First-principles data

- orthorhombic CoNiSi (Pnma, No. 62), palladium atom occupying a silicon lattice site (Pd_Si), on 1 of 8 sublattice sites: DFT-PBEsol substitutional energy 3.0 eV
- pyrite-type PtN2, niobium atom occupying a platinum lattice site (Nb_Pt), on 1 of 8 sublattice sites: N12-SX calculated width of the largest electronic gap close to E_F 1.146 eV, calculated HOMO-LUMO energy gap ΔE_HL 1.146 eV, net μ_spin per cell 1 μ_B, largest atomic spin magnetic moment 0.758 μ_B
- orthorhombic Ti4N (Cmmm, No. 65): DFT-r2SCAN atomic volume 15 Å^3/atom
- orthorhombic TiIr (Cmcm, No. 63), (010) surface, 4.1 Å thick film: DFT-PBEsol (remark: doubtful: the cells may differ in a second way, such as a distortion that only some of them made, so their differences needn't come from the stated change) mean density of states in a window of roughly ±0.4 eV centred on E_F 0.952 states/eV per atom
- Sc3NbPd12 (P4/mmm), neutral Sc vacancy (site 1 of 2), 32-atom cell, from the pure elements: PET-OMat-S (machine-learned potential) formation energy E_f 4.7 eV
- tetragonal Ni3ZnAl2 (P4/mmm, No. 123), (110) surface, 8.1 Å thick film: MACE-MPA-0 (machine-learned potential) E_surf 1.5 J m⁻²
- tetragonal YbOBr (P4/nmm, No. 129), 2D sheet, number of layers: 2: sX-LDA (remark: 4f levels left out) calculated direct gap E_g,dir 5.453 eV
- trigonal In2AlN3 (P-3m1, No. 164), (11-20) surface, 9.4 Å thick film: r2SCAN+D4 E_surf 2.0 J m⁻²
- tetragonal Sc5P4O (I4, No. 79), tantalum atom occupying a scandium lattice site (Ta_Sc) (13-fold site), Ta doping level: 20%: DFT-PBEsol mean density of states in a window of roughly ±0.4 eV centred on E_F 0.464 states/eV per atom
- B19 TiPt (Pmma), (110) surface, 8.2 Å film: MS0 E_vac − E_F 4.3 eV
- trigonal RbCrS2O8 (P-3, No. 147), tellurium atom occupying a sulfur lattice site (Te_S), on 1 of 6 sublattice sites: PBEsol+DMFT max. long-lived d moment (PM state) 2.933 μ_B, largest instantaneous d-shell moment m_inst 3.067 μ_B
- tetragonal CuAu5Sn4 (I4, No. 79), (110) surface, 5.9 Å thick film: BLYP calculated VBM–CBM gap 0.0 eV
- monoclinic Sc3InAl4N8 (Pm, No. 6), neutral nitrogen vacancy defect (Vac_N) (site 2 of 8), 48-atom cell, chemical potentials of the pure elements: r2SCAN+rVV10 (remark: doubtful: it includes the strain energy of another functional's geometry) formation energy E_f 4.8 eV
- InCrS3, antimony atom occupying a sulfur lattice site (Sb_S) (next to 1 Cr and 2 In) in a sheet, on 1 of 12 sublattice sites: DFT-PBEsol (remark: doubtful: the moment doesn't fit the electron count, so bands are partly filled on this k-mesh) net μ_spin per cell 11.44 μ_B, largest atomic spin magnetic moment 2.712 μ_B
- trigonal FeCoNi3 (P3m1, No. 156): DFT-HSE06 mean density of states in a window of roughly ±0.4 eV centred on E_F 0.459 states/eV per atom, spin polarization near the Fermi level -55.56 %, largest atomic spin magnetic moment 3.117 μ_B
- trigonal NbW3Se6Te2 (P3m1, No. 156), sulfur atom occupying a tellurium lattice site (S_Te) (site 1 of 2), on 1 of 8 sublattice sites: DFT-HSE06 mean density of states in a window of roughly ±0.4 eV centred on E_F 0.202 states/eV per atom
- rhombohedral Sc4PdNi2Zn (R-3m, No. 166): r2SCAN+rVV10 mean density of states in a window of roughly ±0.4 eV centred on E_F 0.678 states/eV per atom
- monoclinic WMoSSe3 (Pm, No. 6), 2D sheet, number of layers: 1: rev-vdW-DF2 (remark: doubtful) ionization energy 5.7 eV
- Rb4IrO4 (I4/m), (100) surface, 8.2 Å film: DFT-PBEsol (remark: not the ground state) largest atomic spin magnetic moment 1.210 μ_B
- tetragonal Cd3SnSe4 (I-42m, No. 121), thallium atom occupying a tin lattice site (Tl_Sn), on 1 of 4 sublattice sites: SevenNet-l3i5 (machine-learned potential) substitutional energy -0.1 eV
- ScAlN2 (P3m1), Sn substituting for Al (site 1 of 2), 1 in 8: DFT-r2SCAN (remark: doubtful) net μ_spin per cell 0.499 μ_B, largest atomic spin magnetic moment 0.071 μ_B
- orthorhombic AgGaSe2 (Pna21, No. 33): DFT-HSE06 m_h* (harmonic average over directions) 0.323 m_e
- VPt2Pd6 (Fmmm), (100) surface, 3.8 Å film: DFT-r2SCAN E_vac − E_F 5.0 eV
- tetragonal Mg2CdZn2Se5 (I-4m2, No. 119), (100) surface, 4.1 Å thick film: r2SCAN-L calculated VBM–CBM gap 2.5 eV
- tetragonal ScZrTi2P2 (I4mm, No. 107): DFT (LDA) (remark: doubtful: it includes the strain energy of another functional's geometry) E_f -1.3 eV per atom
- tetragonal Zr2PdZn2 (P4/mbm, No. 127), neutral antisite zinc on the palladium sublattice (Zn_Pd), 30-atom cell, chemical potentials of the pure elements: DFT-HSE06 (remark: doubtful: it includes the strain energy of another functional's geometry) formation energy E_f 0.8 eV
- rhombohedral Zn4SSeTe2 (R3m, No. 160), antimony atom occupying a zinc lattice site (Sb_Zn) (next to 3 S and 1 Te), on 1 of 16 sublattice sites: DFT-HSE06 calculated width of the largest electronic gap close to E_F 0.777 eV, calculated HOMO-LUMO energy gap ΔE_HL 0.777 eV, net μ_spin per cell 1 μ_B, largest atomic spin magnetic moment 0.340 μ_B
- orthorhombic CrIr (Pmma, No. 51): SevenNet-l3i5 (machine-learned potential) atomic volume 13 Å^3/atom
- tetragonal CdAs2 (P41212, No. 92), (001) surface, 10.3 Å thick film: r2SCAN+D3(BJ) E_surf 0.5 J m⁻²
- HgZn2SSe2 (Imm2): r2SCAN+D3(BJ)-ATM+SOC conduction-band effective mass 0.09 m_e
- monoclinic Ba3Ga2Si4 (C2/m, No. 12), tin atom occupying a gallium lattice site (Sn_Ga), on 1 of 6 sublattice sites: BEEF-vdW (remark: doubtful: it includes the strain energy of another functional's geometry) substitutional energy 0.5 eV
- trigonal Hf5VC2N4 (P3m1, No. 156): DFT-r2SCAN mean density of states in a window of roughly ±0.4 eV centred on E_F 0.324 states/eV per atom